the gas-phase reaction Re(SiH3)(CO)5 → Re(CO)5 + SiH3
functional: a collision-limit estimate on ωB97M-V//PBE0-D3(BJ)
remark: not checked against measurements
log10 of an upper bound on the high-pressure rate constant in s⁻¹ (200 °C): -14.5
log10 of an upper bound on the high-pressure rate constant in s⁻¹ (300 °C): -8.8
log10 of an upper bound on the high-pressure rate constant in s⁻¹ (400 °C): -4.8

gas-phase reaction [ZnMeCl]2 → 2 ZnMeCl
functional: a collision-limit estimate on PBE0-D3(BJ)
remark: not checked against measurements
log10 of an upper bound on the high-pressure rate constant in s⁻¹ (200 °C): 9.2
log10 of an upper bound on the high-pressure rate constant in s⁻¹ (300 °C): 10.5
log10 of an upper bound on the high-pressure rate constant in s⁻¹ (400 °C): 11.4

gas-phase reaction [GaCl2(OAc)]2 → 2 GaCl2(OAc)
functional: a collision-limit estimate on r2SCAN-D4//PBE0-D3(BJ)
remark: not checked against measurements
log10 of an upper bound on the high-pressure rate constant in s⁻¹ (200 °C): 8.1
log10 of an upper bound on the high-pressure rate constant in s⁻¹ (300 °C): 10.1
log10 of an upper bound on the high-pressure rate constant in s⁻¹ (400 °C): 11.5

gas-phase reaction Al(SiH3)3 → Al(SiH3)2 + SiH3
functional: a collision-limit estimate on ωB97M-V//PBE0-D3(BJ)
remark: not checked against measurements
log10 of an upper bound on the high-pressure rate constant in s⁻¹ (200 °C): -13.0
log10 of an upper bound on the high-pressure rate constant in s⁻¹ (300 °C): -7.6
log10 of an upper bound on the high-pressure rate constant in s⁻¹ (400 °C): -3.7

gas-phase reaction AlH2Me → AlH2 + Me
functional: a collision-limit estimate on CCSD(T)//PBE0-D3(BJ)
remark: not checked against measurements
log10 of an upper bound on the high-pressure rate constant in s⁻¹ (200 °C): -20.4
log10 of an upper bound on the high-pressure rate constant in s⁻¹ (300 °C): -13.8
log10 of an upper bound on the high-pressure rate constant in s⁻¹ (400 °C): -9.2

gas-phase reaction AlMe2(GeH3) → AlMe2 + GeH3
functional: a collision-limit estimate on CCSD(T)//PBE0-D3(BJ)
remark: not checked against measurements
log10 of an upper bound on the high-pressure rate constant in s⁻¹ (200 °C): -15.1
log10 of an upper bound on the high-pressure rate constant in s⁻¹ (300 °C): -9.5
log10 of an upper bound on the high-pressure rate constant in s⁻¹ (400 °C): -5.5

the gas-phase reaction [Sr(Me-amd)2]2 → 2 Sr(Me-amd)2, Me-amd: N,N'-dimethylacetamidinato
functional: a collision-limit estimate on ωB97M-V//PBE0-D3(BJ)
remark: not checked against measurements
log10 of an upper bound on the high-pressure rate constant in s⁻¹ (200 °C): -2.6
log10 of an upper bound on the high-pressure rate constant in s⁻¹ (300 °C): 1.1
log10 of an upper bound on the high-pressure rate constant in s⁻¹ (400 °C): 3.8